Formula & System & Method & Remark & Result \\
\hline
RuCp2 adsorbed on Ge(100)-(2×1), with one H on each dimer atom & coverage 0.78 × 10¹⁴ cm⁻², molecular state & r2SCAN+rVV10 & - & Bader charge on the adsorbate (net, positive for electron loss) 0.00 e; vacuum level shift upon adsorption -0.27 eV \\
CH2OH on the N/Ti-terminated (100) surface of TiN & - & rev-vdW-DF2 & - & Bader charge on the adsorbate (net) -0.57 e; work-function difference between the surface with and without the adsorbate, one adsorbate per 1.07 nm² -0.06 eV; harmonic ν_max of the adsorbate 3657 cm^-1 \\
adsorbed TaF species on the N-terminated (10-11) facet of ε-phase TaN & - & rev-vdW-DF2 & - & Bader charge on the adsorbate (net) 0.74 e; work-function difference between the surface with and without the adsorbate, one adsorbate per 1.12 nm² 0.43 eV; harmonic ν_max of the adsorbate 628 cm^-1 \\
OH adsorbed on amorphous Si2N2O with 1.7 NH2, 3.4 OH and 3.4 NH per nm² & coverage 0.85 per nm², intact & r2SCAN+rVV10 & one small patch, and a learned potential made the glass; the surface is metastable, as it has a lower form; a bond of the surface opens & Bader charge on the adsorbate (net, positive for electron loss) -0.85 e; vacuum level shift upon adsorption 0.16 eV; adsorbate spin magnetic moment from Hirshfeld partitioning (absolute value) 0.00 μB \\
cyclo[C(CF3)CHC(CF3)OSiO]* on Rh(111) & - & rev-vdW-DF2 & - & Bader charge on the adsorbate (net) 0.19 e; work-function difference between the surface with and without the adsorbate, one adsorbate per 1.57 nm² 0.22 eV; harmonic ν_max of the adsorbate 3114 cm^-1 \\
NH2 adsorbed on Si-terminated tetragonal WSi2(112) & - & rev-vdW-DF2 & - & Bader charge on the adsorbate (net) -0.74 e; work-function difference between the surface with and without the adsorbate, one adsorbate per 1.24 nm² -0.34 eV; harmonic ν_max of the adsorbate 3561 cm^-1 \\
H2S adsorbate on an unpassivated Si0.5Ge0.5(100) substrate, p(2×2) buckled-dimer reconstruction & coverage 0.82 × 10¹⁴ cm⁻², molecular state & r2SCAN+rVV10 & one random arrangement of the alloy; at best metastable, as a reacted form is lower in r2SCAN+rVV10 & Bader charge on the adsorbate (net, positive for electron loss) -0.01 e; vacuum level shift upon adsorption -0.41 eV \\
cyclo[CCH2CH2CHCHCH2CH2CH] adsorbed on the Al-terminated (001) surface of θ-CuAl2 & - & rev-vdW-DF2 & - & Bader charge on the adsorbate (net) -2.02 e; work-function difference between the surface with and without the adsorbate, one adsorbate per 1.46 nm² -0.19 eV; harmonic ν_max of the adsorbate 3023 cm^-1 \\
AlMeCl2 adsorbed on Si(100)-(2×1), with one H on each dimer atom & coverage 0.85 × 10¹⁴ cm⁻², molecular state & r2SCAN+rVV10 & - & Bader charge on the adsorbate (net, positive for electron loss) -0.01 e; vacuum level shift upon adsorption 0.15 eV \\
SiH2I2 adsorbed on bare α-quartz SiO2(0001) with siloxane-bridge termination & coverage 0.70 × 10¹⁴ cm⁻², molecular state & r2SCAN+rVV10 & - & Bader charge on the adsorbate (net, positive for electron loss) 0.02 e; vacuum level shift upon adsorption 0.22 eV \\
Ru(cymene)(tmm) adsorbed on Ru(0001) precovered with 10.1 H per nm² & 1.59 nm² cell, cymene: p-cymene, tmm: trimethylenemethane & rev-vdW-DF2 & the search may have missed a lower arrangement of the layer & Bader charge on the adsorbate (net) 0.04 e; change in work function due to adsorption -1.17 eV; harmonic ν_max of the adsorbate 3125 cm^-1 \\
CH3CHCH adsorbed on Si/Ti-terminated C54-TiSi2(131) (axes a < b < c) & - & rev-vdW-DF2 & - & Bader charge on the adsorbate (net) -1.21 e; work-function difference between the surface with and without the adsorbate, one adsorbate per 1.11 nm² -0.34 eV; harmonic ν_max of the adsorbate 3043 cm^-1 \\
ZnEt2 adsorbed on fluorinated monoclinic HfO2(-111), with 18.3 F per nm² & coverage 0.76 per nm², intact & r2SCAN+rVV10 & the surface is metastable, as it has a lower form; a bond of the surface opens & Bader charge on the adsorbate (net, positive for electron loss) 0.13 e; vacuum level shift upon adsorption -0.30 eV \\
hexafluoroacetylacetone (enol) adsorbed on bare bixbyite Y2O3(111) & coverage 0.52 per nm², intact & r2SCAN+rVV10 & at best metastable, as a reacted form is lower in r2SCAN+rVV10 & Bader charge on the adsorbate (net, positive for electron loss) -0.40 e; vacuum level shift upon adsorption 0.03 eV \\
O3 on amorphous Si3N4 bearing NH2 and NH at 4.3 and 4.3 per nm², respectively & coverage 0.86 × 10¹⁴ cm⁻², molecular state & r2SCAN+rVV10 & one small patch, and a learned potential made the glass; the surface is metastable, as it has a lower form; at best metastable, as a reacted form is lower in r2SCAN+rVV10 & Bader charge on the adsorbate (net, positive for electron loss) -1.09 e; vacuum level shift upon adsorption 0.47 eV \\
C2H2 adsorbed on bare NiSi(010), in the setting Pnma, whose b is the shortest axis & coverage 0.89 per nm², intact & r2SCAN+rVV10 & the thin slab distorts; the surface is metastable, as it has a lower form; some Bader basins are ill defined & Bader charge on the adsorbate (net, positive for electron loss) -1.42 e \\
MgCp2 adsorbed on bare Mo(110) & coverage 0.89 per nm², intact & r2SCAN+rVV10 & partly dissociated, with a bond stretched by over 18% & Bader charge on the adsorbate (net, positive for electron loss) -0.65 e; adsorbate-induced work function change -1.19 eV \\
BH adsorbed on Ir(211) with an F precoverage of 14.6 nm⁻² & A = 1.09 nm² & rev-vdW-DF2 & the layer rearranges into a higher form than its reference, and a lower one may exist; the layer has a lower arrangement that the search missed & Bader charge on the adsorbate (net) 0.50 e; change in work function due to adsorption -0.30 eV; harmonic ν_max of the adsorbate 2620 cm^-1 \\
AlCl adsorbate on a hydroxylated α-Al2O3(0001) surface with a bridging OH coverage of 15.3 per nm² & coverage 0.73 × 10¹⁴ cm⁻², molecular state & r2SCAN+rVV10 & partly dissociated, with a bond stretched by over 18% & Bader charge on the adsorbate (net, positive for electron loss) 0.12 e; vacuum level shift upon adsorption 1.52 eV \\
thiophene adsorbed on bare RuAl(110) & coverage 1.00 × 10¹⁴ cm⁻², molecular state & r2SCAN+rVV10 & at best metastable, as a reacted form is lower in r2SCAN+rVV10 & Bader charge on the adsorbate (net, positive for electron loss) -1.07 e; adsorbate-induced work function change -0.69 eV \\
SiH3(NMe2) adsorbed on a free sheet of graphene & coverage 0.77 × 10¹⁴ cm⁻², molecular state & r2SCAN+rVV10 & - & Bader charge on the adsorbate (net, positive for electron loss) 0.01 e; adsorbate-induced work function change -0.03 eV \\
SF6 adsorbed on chlorinated rutile TiO2(110) with 2.6 terminal and 2.6 bridging Cl per nm² & coverage 0.87 × 10¹⁴ cm⁻², molecular state & r2SCAN+rVV10 & - & Bader charge on the adsorbate (net, positive for electron loss) -0.03 e; vacuum level shift upon adsorption -0.30 eV \\
trisilylamine adsorbed on amorphous InGaZnO4 with 6.9 OH per nm² & coverage 0.86 × 10¹⁴ cm⁻², molecular state & r2SCAN+rVV10 & one small patch, and a learned potential made the glass; the surface is metastable, as it has a lower form; at best metastable, as a reacted form is lower in r2SCAN+rVV10 & Bader charge on the adsorbate (net, positive for electron loss) 0.04 e; vacuum level shift upon adsorption 0.12 eV \\
AlMe3 adsorbed on a free monolayer of WSe2 & coverage 0.66 × 10¹⁴ cm⁻², molecular state & r2SCAN+rVV10 & - & Bader charge on the adsorbate (net, positive for electron loss) -0.02 e; vacuum level shift upon adsorption 0.21 eV \\